formula	symmetry	system	theory	remark	CBM effective mass [m_0]	observed
CaMgAsI	Pmm2, No. 25	-	PBE+D3	-	0.21	-
MoTe₂	-	2D form	DFT-LDA	-	0.55	-
ScBAlN₃	P3m1, No. 156	-	GGA-PBEsol	doubtful	2.37	-
K₂SeBr₆	Fm3̄m, No. 225	under uniaxial strain of +2% in the [111] direction, other dimensions fixed	PBE+D3	doubtful	0.37	-
HfGeO4	I41md	-	GGA-PBEsol	-	0.32	-
Sr₂CrN₃	P1̄, No. 2	at 12 GPa	r²SCAN	-	1.18	-
Ge₂Ga₂O₅	P3̄m1, No. 164	-	rVV10	-	0.20	-
SnHgZnTe₃	P3m1, No. 156	-	GGA-PBE	-	0.17	-
Ga₅AlN₆	Cm, No. 8	(100) plane strained biaxially by +4.5%	r²SCAN	-	0.16	-
KSrCO₃F	P6̄m2, No. 187	-	PBE+D3(BJ)-ATM	-	0.61	-
Al₂SbAs	P4̄m2, No. 115	-	PBE+D3(BJ)	-	0.15	-
zinc-blende AlP	F-43m	-	PBE+D3(BJ)	-	0.32	-
AlGaN₂	P3m1, No. 156	uniaxial [11̄00] strain of -1%	GGA-PBE	-	0.23	-
HfSiC₂	P3m1, No. 156	uniaxial [0001] strain of -1%	GGA-PBE	-	0.31	-
α-Si₃N₄	-	(0001) plane strained biaxially by -2%	GFN1-xTB (tight binding)	-	1.03	Si3N4 (amorphous): electron mass 0.5 m_e (film, approximate value)
rocksalt BaO	Fm3̄m, No. 225	-	DFT-LDA	-	0.51	BaO (phase not stated): electron mass 0.86 m_e (500 to 700 K, polaron, Hall mobility)
PbHgSe₂	R3m, No. 160	-	r2SCAN+D3(BJ)	-	0.61	-
CsLiNb₂O₆	R32, No. 155	-	GGA-PBEsol	-	0.39	-
Sc₂InN₃	P3̄m1, No. 164	+2% biaxial strain parallel to (101̄0), zero out-of-plane strain	GGA-PBEsol	doubtful	0.51	-
sulvanite-type Cu₃TaSe₄	P4̄3m, No. 215	-	LDA+U	-	0.98	-
TiSiO₄	P2, No. 3	(010) plane strained biaxially by +2%	DFT-LDA	doubtful	6.00	-
ScInO₃	P6₃/mmc, No. 194	at the lattice parameters of ScGaO₃	DFT-LDA	-	0.41	-
AgAuS	Cmcm, No. 63	-	GGA-PBE	doubtful: it relaxed to a cell whose proportions differ from the given one's by over 8%	0.18	-
ScGaN₂	P4̄m2, No. 115	uniaxial [100] strain of +4.5%	DFT-LDA	-	0.32	-
galena (PbS)	Fm3̄m, No. 225	uniaxial [001] strain of +1.6%	rev-vdW-DF2	-	0.15	unstrained PbS (halite, Fm-3m): electron mass 0.16 m_e (density-of-states)
CdZnSe2	P3m1	at 6 GPa	PBE+D3+SOC	-	0.11	-
LuAlO₃	R3̄, No. 148	at the lattice parameters of ScAlO₃	DFT-LDA	-	0.70	-
tetragonal zircon BiVO₄	-	uniaxial [110] strain of +2.4%	GGA-PBE	-	1.27	-
Ga₂AlN₃	Cm, No. 8	(001) plane strained biaxially by -1.5%	GGA-PBEsol	-	0.23	-
BaPbZr₂O₆	P4/mmm, No. 123	uniaxial [110] strain of -4.5%	revPBE	-	0.49	-
Pb₄SSeTe₂	Pmm2, No. 25	-	LDA (VWN)	doubtful	0.13	-
YLuSi₂O₇	C2, No. 5	-	GGA-PBEsol	-	0.48	-